DFT results

- Cr3Si [No. 223]: HSE06 hybrid DFT enthalpy of formation -0.05 eV per atom [observed: formation enthalpy -30 kcal/mol (298 K)]
- Na3VB6O13 [No. 19]: B3LYP (remark: it relaxed far from the starting structure) enthalpy of formation -2.60 eV per atom